Calculated properties

3C-GaP, vacancy–vacancy complex (VGa–VP), charge +2, spin 1, about Cs symmetry, nucleus: Ga with 4 P at 2.35 to 2.37 Å, 2.35 Å from the atom with the most spin by DFT-HSE06 (remark: the isotropic part lacks core polarization) -> isotropic ⁶⁹Ga hyperfine coupling a -25.7 MHz, axial ⁶⁹Ga hyperfine coupling b (A∥ = a + 2b) 1.04 MHz